Calculated properties

Task: estimate the DFT-r2SCAN result for platinum hopping between interstitial positions in β-silicon nitride (path: the lowest for long-range travel along one line, charge 0) (remark: not checked against measurements).
Answer: migration barrier at a hydrostatic volume change of -1.5% 0.504 eV, migration barrier at a hydrostatic volume change of +1.5% 0.513 eV, migration barrier at -2% biaxial strain in the (001) plane 0.551 eV, migration barrier at +2% biaxial strain in the (001) plane 0.455 eV, migration barrier at -1% strain under uniaxial stress along [100] in the most favourable orientation 0.443 eV and migration barrier at +1% strain under uniaxial stress along [100] in the most favourable orientation 0.414 eV

Task: estimate the DFT-r2SCAN result for copper hopping between interstitial positions in m-zirconia (path: the lowest for long-range travel, charge +2) (remark: a rival form or path lies close; the supercell may bias an open shell's anisotropy; not checked against measurements).
Answer: migration barrier at a hydrostatic volume change of -1.5% 3.033 eV, migration barrier at a hydrostatic volume change of +1.5% 2.861 eV, migration barrier at -2% biaxial strain in the (001) plane 3.099 eV, migration barrier at +2% biaxial strain in the (001) plane 2.744 eV, migration barrier at -1% strain under uniaxial stress along [100] 2.917 eV and migration barrier at +1% strain under uniaxial stress along [100] 3.004 eV

Task: estimate the RPBE result for vacancy-assisted diffusion of substitutional ruthenium on cobalt sites in alpha-cobalt (path: the lowest for long-range travel) (remark: a rival form or path lies close; this method missed its lab check).
Answer: migration barrier at a hydrostatic volume change of -1.5% 0.861 eV, migration barrier at a hydrostatic volume change of +1.5% 0.793 eV, migration barrier at -2% biaxial strain in the (001) plane 0.871 eV, migration barrier at +2% biaxial strain in the (001) plane 0.764 eV, migration barrier at -1% strain under uniaxial stress along [100] in the most favourable orientation 0.790 eV and migration barrier at +1% strain under uniaxial stress along [100] in the most favourable orientation 0.793 eV

Q: What does DFT-r2SCAN give for Ga migration by the vacancy mechanism in C (Fd-3m) (path: the lowest for long-range travel, on C's site, paired with a vacancy of C, charge -2) (remark: depends on the cell's size; this method missed its lab check)?
A: The migration barrier at a hydrostatic volume change of -1.5% is 8.374 eV, the migration barrier at a hydrostatic volume change of +1.5% is 7.921 eV, the migration barrier at -2% biaxial strain in the (001) plane in the most favourable orientation is 7.918 eV, the migration barrier at +2% biaxial strain in the (001) plane in the most favourable orientation is 7.227 eV, the migration barrier at -1% strain under uniaxial stress along [110] in the most favourable orientation is 8.042 eV and the migration barrier at +1% strain under uniaxial stress along [110] in the most favourable orientation is 8.086 eV.

Q: What does DFT-r2SCAN give for vacancy-assisted diffusion of substitutional antimony on silicon sites in 4H-silicon carbide (path: the lowest for long-range travel, charge -2) (remark: a rival form or path lies close; the supercell may bias an open shell's anisotropy; not checked against measurements)?
A: The migration barrier at a hydrostatic volume change of -1.5% is 2.696 eV, the migration barrier at a hydrostatic volume change of +1.5% is 2.785 eV, the migration barrier at -2% biaxial strain in the (001) plane is 2.604 eV, the migration barrier at +2% biaxial strain in the (001) plane is 2.870 eV, the migration barrier at -1% strain under uniaxial stress along [100] in the most favourable orientation is 2.621 eV and the migration barrier at +1% strain under uniaxial stress along [100] in the most favourable orientation is 2.726 eV.

Task: estimate the DFT-PBEsol result for vacancy-assisted diffusion of substitutional vanadium on ruthenium sites in hcp ruthenium (P63/mmc, hexagonal) (path: the lowest for long-range travel) (remark: a rival form or path lies close; this method missed its lab check).
Answer: migration barrier at a hydrostatic volume change of -1.5% 2.144 eV, migration barrier at a hydrostatic volume change of +1.5% 2.018 eV, migration barrier at -2% biaxial strain in the (001) plane 2.190 eV, migration barrier at +2% biaxial strain in the (001) plane 1.928 eV, migration barrier at -1% strain under uniaxial stress along [100] in the most favourable orientation 2.053 eV and migration barrier at +1% strain under uniaxial stress along [100] in the most favourable orientation 2.018 eV

Q: What does DFT-r2SCAN give for silicon hopping between interstitial positions in zinc-blende gallium arsenide (path: the lowest for long-range travel, charge +2) (remark: this method missed its lab check)?
A: The migration barrier at a hydrostatic volume change of -1.5% is 1.037 eV, the migration barrier at a hydrostatic volume change of +1.5% is 0.974 eV, the migration barrier at -2% biaxial strain in the (001) plane in the most favourable orientation is 0.968 eV, the migration barrier at +2% biaxial strain in the (001) plane in the most favourable orientation is 0.910 eV, the migration barrier at -1% strain under uniaxial stress along [110] in the most favourable orientation is 0.952 eV and the migration barrier at +1% strain under uniaxial stress along [110] in the most favourable orientation is 0.910 eV.

Task: estimate the DFT-PBEsol result for B migration by the vacancy mechanism in fluorite-type CoSi2 (Fm-3m) (path: the lowest for long-range travel, on Si's site, paired with a vacancy of Si) (remark: a rival form or path lies close; not checked against measurements).
Answer: migration barrier at a hydrostatic volume change of -1.5% 1.304 eV, migration barrier at a hydrostatic volume change of +1.5% 1.228 eV, migration barrier at -2% biaxial strain in the (001) plane in the most favourable orientation 1.216 eV, migration barrier at +2% biaxial strain in the (001) plane in the most favourable orientation 1.164 eV, migration barrier at -1% strain under uniaxial stress along [100] in the most favourable orientation 1.259 eV and migration barrier at +1% strain under uniaxial stress along [100] in the most favourable orientation 1.248 eV

Task: estimate the DFT-r2SCAN result for Ga migration by the interstitial mechanism in alpha-Al2O3 (R-3c) (path: the lowest for long-range travel, charge +3) (remark: a rival form or path lies close; not checked against measurements).
Answer: migration barrier at a hydrostatic volume change of -1.5% 2.999 eV, migration barrier at a hydrostatic volume change of +1.5% 2.678 eV, migration barrier at -2% biaxial strain in the (001) plane 2.690 eV, migration barrier at +2% biaxial strain in the (001) plane 2.902 eV, migration barrier at -1% strain under uniaxial stress along [100] in the most favourable orientation 2.786 eV and migration barrier at +1% strain under uniaxial stress along [100] in the most favourable orientation 2.832 eV

Task: estimate the DFT-r2SCAN result for vacancy-assisted diffusion of substitutional boron on yttrium sites in bixbyite yttrium oxide (path: the lowest for long-range travel, charge -3) (remark: a rival form or path lies close; not checked against measurements).
Answer: migration barrier at a hydrostatic volume change of -1.5% 2.637 eV, migration barrier at a hydrostatic volume change of +1.5% 2.521 eV, migration barrier at -2% biaxial strain in the (001) plane in the most favourable orientation 2.520 eV, migration barrier at +2% biaxial strain in the (001) plane in the most favourable orientation 2.207 eV, migration barrier at -1% strain under uniaxial stress along [110] in the most favourable orientation 2.601 eV and migration barrier at +1% strain under uniaxial stress along [110] in the most favourable orientation 2.485 eV

Q: What does RPBE give for nitrogen hopping between interstitial positions in fcc nickel (path: the lowest for long-range travel) (remark: this method missed its lab check)?
A: The migration barrier at a hydrostatic volume change of -1.5% is 1.285 eV, the migration barrier at a hydrostatic volume change of +1.5% is 1.214 eV, the migration barrier at -2% biaxial strain in the (111) plane in the most favourable orientation is 1.211 eV, the migration barrier at +2% biaxial strain in the (111) plane in the most favourable orientation is 0.977 eV, the migration barrier at -1% strain under uniaxial stress along [100] in the most favourable orientation is 1.246 eV and the migration barrier at +1% strain under uniaxial stress along [100] in the most favourable orientation is 1.235 eV.

Task: estimate the DFT-r2SCAN result for copper hopping between interstitial positions in beta-gallium oxide (C2/m, monoclinic) (path: the lowest for long-range travel along one line, charge +1) (remark: not checked against measurements).
Answer: migration barrier at a hydrostatic volume change of -1.5% 0.197 eV, migration barrier at a hydrostatic volume change of +1.5% 0.210 eV, migration barrier at -2% biaxial strain in the (001) plane 0.188 eV, migration barrier at +2% biaxial strain in the (001) plane 0.220 eV, migration barrier at -1% strain under uniaxial stress along [100] 0.205 eV and migration barrier at +1% strain under uniaxial stress along [100] 0.200 eV

Task: estimate the DFT-r2SCAN result for fluorine hopping between interstitial positions in bixbyite scandium oxide (path: the lowest for long-range travel, charge -1) (remark: not checked against measurements).
Answer: migration barrier at a hydrostatic volume change of -1.5% 2.099 eV, migration barrier at a hydrostatic volume change of +1.5% 2.058 eV, migration barrier at -2% biaxial strain in the (001) plane in the most favourable orientation 1.871 eV, migration barrier at +2% biaxial strain in the (001) plane in the most favourable orientation 1.887 eV, migration barrier at -1% strain under uniaxial stress along [110] in the most favourable orientation 2.063 eV and migration barrier at +1% strain under uniaxial stress along [110] in the most favourable orientation 2.068 eV

Task: estimate the DFT-PBEsol result for nitrogen hopping between interstitial positions in bcc tantalum (path: the lowest for long-range travel) (remark: this method missed its lab check).
Answer: migration barrier at a hydrostatic volume change of -1.5% 1.594 eV, migration barrier at a hydrostatic volume change of +1.5% 1.502 eV, migration barrier at -2% biaxial strain in the (110) plane in the most favourable orientation 1.604 eV, migration barrier at +2% biaxial strain in the (110) plane in the most favourable orientation 1.552 eV, migration barrier at -1% strain under uniaxial stress along [100] in the most favourable orientation 1.553 eV and migration barrier at +1% strain under uniaxial stress along [100] in the most favourable orientation 1.603 eV

Task: estimate the DFT-PBEsol result for vacancy-assisted diffusion of substitutional aluminum on rhodium sites in face-centered cubic rhodium (path: the lowest for long-range travel) (remark: a rival form or path lies close; this method missed its lab check).
Answer: migration barrier at a hydrostatic volume change of -1.5% 1.831 eV, migration barrier at a hydrostatic volume change of +1.5% 1.723 eV, migration barrier at -2% biaxial strain in the (111) plane in the most favourable orientation 1.799 eV, migration barrier at +2% biaxial strain in the (111) plane in the most favourable orientation 1.614 eV, migration barrier at -1% strain under uniaxial stress along [100] in the most favourable orientation 1.740 eV and migration barrier at +1% strain under uniaxial stress along [100] in the most favourable orientation 1.672 eV

Task: estimate the DFT-r2SCAN result for copper hopping between interstitial positions in zircon (ZrSiO4) (path: the lowest for long-range travel along one line, charge +1) (remark: not checked against measurements).
Answer: migration barrier at a hydrostatic volume change of -1.5% 0.050 eV, migration barrier at a hydrostatic volume change of +1.5% 0.038 eV, migration barrier at -2% biaxial strain in the (001) plane 0.067 eV, migration barrier at +2% biaxial strain in the (001) plane 0.021 eV, migration barrier at -1% strain under uniaxial stress along [100] in the most favourable orientation 0.049 eV and migration barrier at +1% strain under uniaxial stress along [100] in the most favourable orientation 0.036 eV

Task: estimate the DFT-r2SCAN result for O migration by the vacancy mechanism in CaF2 (Fm-3m) (path: the lowest for long-range travel, on F's site, paired with a vacancy of F, charge 0) (remark: not checked against measurements).
Answer: migration barrier at a hydrostatic volume change of -1.5% 1.019 eV, migration barrier at a hydrostatic volume change of +1.5% 1.009 eV, migration barrier at -2% biaxial strain in the (001) plane in the most favourable orientation 0.948 eV, migration barrier at +2% biaxial strain in the (001) plane in the most favourable orientation 0.879 eV, migration barrier at -1% strain under uniaxial stress along [110] in the most favourable orientation 1.005 eV and migration barrier at +1% strain under uniaxial stress along [110] in the most favourable orientation 0.972 eV

Q: What does DFT-PBEsol give for B migration by the interstitial mechanism in rock-salt TaC (Fm-3m) (path: the lowest for long-range travel) (remark: a rival form or path lies close; not checked against measurements)?
A: The migration barrier at a hydrostatic volume change of -1.5% is 1.579 eV, the migration barrier at a hydrostatic volume change of +1.5% is 1.407 eV, the migration barrier at +2% biaxial strain in the (001) plane in the most favourable orientation is 1.117 eV, the migration barrier at -1% strain under uniaxial stress along [100] in the most favourable orientation is 1.420 eV and the migration barrier at +1% strain under uniaxial stress along [100] in the most favourable orientation is 1.391 eV.

Q: What does DFT-r2SCAN give for lithium hopping between interstitial positions in α-quartz germanium dioxide (path: the lowest for long-range travel along one line, charge +1) (remark: not checked against measurements)?
A: The migration barrier at a hydrostatic volume change of -1.5% is 0.203 eV, the migration barrier at a hydrostatic volume change of +1.5% is 0.196 eV, the migration barrier at -2% biaxial strain in the (001) plane is 0.218 eV, the migration barrier at +2% biaxial strain in the (001) plane is 0.182 eV, the migration barrier at -1% strain under uniaxial stress along [100] in the most favourable orientation is 0.183 eV and the migration barrier at +1% strain under uniaxial stress along [100] in the most favourable orientation is 0.188 eV.

Task: estimate the DFT-r2SCAN result for P migration by the interstitial mechanism in diamond-cubic Ge (Fd-3m) (path: the lowest for long-range travel, charge +1) (remark: a rival form or path lies close; this method missed its lab check).
Answer: migration barrier at a hydrostatic volume change of -1.5% 0.368 eV, migration barrier at a hydrostatic volume change of +1.5% 0.404 eV, migration barrier at -2% biaxial strain in the (001) plane in the most favourable orientation 0.481 eV, migration barrier at +2% biaxial strain in the (001) plane in the most favourable orientation 0.495 eV, migration barrier at -1% strain under uniaxial stress along [110] in the most favourable orientation 0.382 eV and migration barrier at +1% strain under uniaxial stress along [110] in the most favourable orientation 0.378 eV

Q: What does DFT-r2SCAN give for aluminum hopping between interstitial positions in alpha-quartz silica (path: the lowest for long-range travel along one line, charge +3) (remark: a rival form or path lies close; not checked against measurements)?
A: The migration barrier at a hydrostatic volume change of -1.5% is 0.178 eV, the migration barrier at a hydrostatic volume change of +1.5% is 0.206 eV, the migration barrier at -2% biaxial strain in the (001) plane is 0.234 eV, the migration barrier at +2% biaxial strain in the (001) plane is 0.158 eV, the migration barrier at -1% strain under uniaxial stress along [100] in the most favourable orientation is 0.181 eV and the migration barrier at +1% strain under uniaxial stress along [100] in the most favourable orientation is 0.173 eV.

Q: What does DFT-r2SCAN give for boron hopping between interstitial positions in rhombohedral lanthanum aluminate (path: the lowest for long-range travel within one plane, charge +3) (remark: rough, as the host's stress is far from linear; a rival form or path lies close; depends on the cell's size; not checked against measurements)?
A: The migration barrier at a hydrostatic volume change of -1.5% is 1.805 eV, the migration barrier at a hydrostatic volume change of +1.5% is 1.659 eV, the migration barrier at +2% biaxial strain in the (001) plane is 2.052 eV and the migration barrier at -1% strain under uniaxial stress along [100] in the most favourable orientation is 1.772 eV.

Q: What does DFT-PBEsol give for vacancy-assisted diffusion of substitutional chromium on copper sites in fcc copper (path: the lowest for long-range travel) (remark: a rival form or path lies close; this method missed its lab check)?
A: The migration barrier at a hydrostatic volume change of -1.5% is 0.762 eV, the migration barrier at a hydrostatic volume change of +1.5% is 0.713 eV, the migration barrier at -2% biaxial strain in the (111) plane in the most favourable orientation is 0.776 eV, the migration barrier at +2% biaxial strain in the (111) plane in the most favourable orientation is 0.707 eV, the migration barrier at -1% strain under uniaxial stress along [100] in the most favourable orientation is 0.707 eV and the migration barrier at +1% strain under uniaxial stress along [100] in the most favourable orientation is 0.686 eV.

Task: estimate the DFT-r2SCAN result for Cl migration by the vacancy mechanism in MgO (Fm-3m) (path: the lowest for long-range travel, on O's site, paired with a vacancy of O, charge +1) (remark: a rival form or path lies close; a doubtful electronic state; not checked against measurements).
Answer: migration barrier at a hydrostatic volume change of -1.5% 4.772 eV, migration barrier at a hydrostatic volume change of +1.5% 4.434 eV, migration barrier at -2% biaxial strain in the (001) plane in the most favourable orientation 4.839 eV, migration barrier at +2% biaxial strain in the (001) plane in the most favourable orientation 4.228 eV, migration barrier at -1% strain under uniaxial stress along [110] in the most favourable orientation 4.650 eV and migration barrier at +1% strain under uniaxial stress along [110] in the most favourable orientation 4.458 eV